## TcI2Cl2 [P2/c]
r²SCAN results
ρ_calc: 4.26 g/cm^3
signed distance to the hull of all other phases (positive above): 3 meV atom⁻¹
cohesive energy: 2.88 eV per atom

## La2O2Se [Amm2]
PBE results
ρ_calc: 5.81 g/cm^3
cohesive energy: 6.54 eV per atom

## Y3Cu2Ge3 [P-62m]
PBE results
ΔEf: -0.6 eV per atom

## CsNa4Li [I4/mcm]
r²SCAN results
ΔEf: 0.1 eV per atom

## CoAuF8 [C2/m]
r2SCAN+U results
maximum magnetic moment on an individual atom: 2.87 μB
net magnetization: 0.00 T
ferromagnetic stabilization energy relative to the lowest competing magnetic order: -2 meV per magnetic atom

## SiBS4 [P1]
r2SCAN+rVV10 results
net spin moment: 0.0 μ_B/atom

## Na2Ca3Bi3 [P63/mcm]
PBE results
ΔEf: -0.7 eV per atom

## Mn2MoBr7 [P2/c]
r2SCAN+U+rVV10 results
net spin moment: 0.0 μ_B/atom

## CaSeO3 [P41]
r²SCAN results
ρ_calc: 3.93 g/cm^3
signed distance to the hull of all other phases (positive above): 81 meV atom⁻¹
cohesive energy: 4.58 eV per atom

## 1T-Gd2CBr2
HSE06+D3 results
calculated energy band gap: 0.9 eV

## Cd3MnSe4 [Pmn21]
r²SCAN results
ρ_calc: 5.26 g/cm^3
signed distance to the hull of all other phases (positive above): 5 meV atom⁻¹
cohesive energy: 2.87 eV per atom

## Rb2Pt3Se4 [Fmmm]
r²SCAN results
optical dielectric constant calculated with r2SCAN: 6.50